DFT results

When a complex of a substitutional nitrogen impurity at the oxygen site and a substitutional gallium impurity at the hafnium site (N_O–Ga_Hf) in HfZrO4 (Pc) (polar orthorhombic phase, Hf and Zr in alternate (001) planes, charge -2, on the O site with 2 Hf at 2.12 to 2.24 Å and 2 Zr at 2.15 to 2.26 Å) is calculated with DFT (r2SCAN), the Bader charge of O (one atom 3.5 Å from the defect's centre) is -1.33 e, the Bader charge of O (one atom 3.6 Å from the defect's centre) is -1.35 e, the Bader charge of Zr (one atom 3.8 Å from the defect's centre) is 2.68 e and the Bader charge of Zr (one atom 4.0 Å from the defect's centre) is 2.66 e.

When the reaction SiH3CH3(g) → SiH2CH3* + H* (dissociative adsorption) at the two atoms of one dimer (bare Ge and bare Ge) on adsorbate-free Ge(001)-(2×1) strained biaxially by +1.5% in the surface plane (2.64 nm² cell) is calculated with rev-vdW-DF2//r²SCAN+rVV10 (remark: not checked against measurements), the adsorption energy before reaction (negative if bound) is -0.40 eV and the reaction energy (from the separated reactants to the product) is -1.24 eV.

When initially clean Mo(110) after adsorption of 7.2 H atoms per nm² (0.84 nm² cell) is calculated with r²SCAN+rVV10 (remark: from a provisional projection), the mean H-Mo ICOHP (added H bonded to 3 Mo) is -1.58 eV and the mean H-Mo bond order ICOBI (added H bonded to 3 Mo) is 0.23.

When the reaction MoOF4 → MoF4* + O* on clean tungsten (110) surface (1.13 nm² cell) is calculated with optB88-vdW//r²SCAN+rVV10 (remark: r2SCAN+rVV10 missed its lab check on barriers; a higher saddle may lie on the way), the transition-state energy (relative to the separated reactants) is -3.64 eV and the largest barrier from a minimum on the path itself is 0.11 eV.